Computed values

Crystal	Symmetry	Method	Result
Fe7Si2O12	C2/c	r²SCAN+U shifted to the HSE06 gap	long-wavelength refractive index 2.32; optical dielectric constant 5.36; real part of the complex refractive index at 589 nm 1.73; birefringence in the long-wavelength limit 0.211; optical birefringence at 589 nm 0.496; photon energy at which the direct absorption coefficient reaches 1 μm⁻¹ 0.91 eV
C10H10Br2Cl6N2Sn	P21/c	r²SCAN+rVV10 shifted to the HSE06 gap	long-wavelength refractive index 1.79; optical dielectric constant 3.21; real part of the complex refractive index at 589 nm 1.83; birefringence in the long-wavelength limit 0.066; optical birefringence at 589 nm 0.069; Vd 24
HoPr2Rb3Te6	C2/m	r²SCAN+rVV10 shifted to the HSE06 gap	long-wavelength refractive index 2.48; optical dielectric constant 6.14; real part of the complex refractive index at 589 nm 2.80; birefringence in the long-wavelength limit 0.168; optical birefringence at 589 nm 0.315; photon energy at which the direct absorption coefficient reaches 1 μm⁻¹ 2.69 eV
MoV3O6	R3	r²SCAN+U shifted to the HSE06 gap	long-wavelength refractive index 2.44; optical dielectric constant 5.93; real part of the complex refractive index at 589 nm 2.72; birefringence in the long-wavelength limit 0.026; optical birefringence at 589 nm 0.021; photon energy at which the direct absorption coefficient reaches 1 μm⁻¹ 2.14 eV
Sr2AgLiBr6	R3	r²SCAN+rVV10 shifted to the HSE06 gap	long-wavelength refractive index 1.81; optical dielectric constant 3.29; real part of the complex refractive index at 589 nm 1.85; birefringence in the long-wavelength limit 0.010; optical birefringence at 589 nm 0.011; Vd 33
KSbF6	Ia-3	r²SCAN shifted to the HSE06 gap	long-wavelength refractive index 1.39; optical dielectric constant 1.94; real part of the complex refractive index at 589 nm 1.40; Vd 93; photon energy at which the direct absorption coefficient reaches 1 μm⁻¹ 8.19 eV; calculated blueshift of the absorption onset from the bandgap 0.40 eV
KMgN2H3	Pnma	r²SCAN shifted to the HSE06 gap	long-wavelength refractive index 1.67; optical dielectric constant 2.80; real part of the complex refractive index at 589 nm 1.71; birefringence in the long-wavelength limit 0.024; optical birefringence at 589 nm 0.032; Vd 23
Cr8FeZn3Se16	R3m	r²SCAN shifted to the HSE06 gap	long-wavelength refractive index 2.98; optical dielectric constant 8.88; real part of the complex refractive index at 589 nm 3.32; birefringence in the long-wavelength limit 0.107; optical birefringence at 589 nm 0.377; photon energy at which the direct absorption coefficient reaches 1 μm⁻¹ 1.42 eV